Calculated properties

When trigonal Sb<sub>2</sub>CuTe<sub>4</sub> [P3m1, No. 156] is calculated with DFT (LDA), the N(E) within ~0.2 eV of E<sub>F</sub> is 0.468 states/eV per atom. We ran SCAN on brookite (TiO<sub>2</sub>) (+4.5% shear strain between [010] and [001]) and found that its electron band mass is 1.56 m_0. Experimentally, unstrained TiO2 (anatase, I41/amd) has an electron mass of 1 m_e (approximate).